Simulation summary

r2SCAN+rVV10 predicts that the etch step (*N)2(*NH)SiF + HF(g) → (*N)2SiF2···*NH2 (HF adding across the Si-N back bond (to *NH)) on amorphous Si3N4 terminated with 4.3 F atoms and 4.3 NH groups per nm² (at the Si that starts bonded to F at 1.59, N at 1.69, N at 1.80 and N at 1.84 Å, 1.16 nm² cell) (remark: one patch of a glass that a learned potential made; one site of one small amorphous model; the surface is metastable, as it has a lower form) has a vacuum-aligned HOMO level of the starting slab of -6.24 eV, a slab LUMO energy vs. vacuum before the reaction step of -2.20 eV, a change in outward dipole moment per cell from the initial surface to the transition state of -0.21 e Å and a Hirshfeld atomic charge q(Si) of the reacting atom at the TS of 0.56 e.
r2SCAN+rVV10 predicts that the reaction O-Ge(OEt)3* + Te(SiMe3)2 → O-Ge(OEt)2(Te(SiMe3))* + SiMe3(OEt) (ligand swap with a co-reactant; following O-H* + Ge(OEt)4 → O-Ge(OEt)3* + EtOH; the grafted Ge is bonded to one O of the surface) on α-cristobalite SiO2(101) with 4.9 single silanols per nm² (1.63 nm² cell) has a highest occupied orbital energy E_HOMO of the reacted slab (vacuum level at zero, any gaseous product desorbed) of -5.60 eV, an E_LUMO − E_vac of the slab after reaction, with any gaseous byproduct removed of -1.60 eV and a shift in the cell's dipole toward the vacuum after the step and purge of any gaseous product, referenced to the pre-step surface of 0.54 e Å.
r2SCAN+rVV10 predicts that the etch step (*Si)(*SiH)2SiCl + HF(g) → (*Si)(*SiH)SiClF + *SiH2 (HF breaking the Si-Si chain bond) on Si(110) surface with each topmost Si atom bonded to one H atom (1.25 nm² cell) (remark: its k-points omit Γ, so the gap may be too wide) has a vacuum-aligned HOMO level of the starting slab of -5.47 eV and a slab LUMO energy vs. vacuum before the reaction step of -3.39 eV.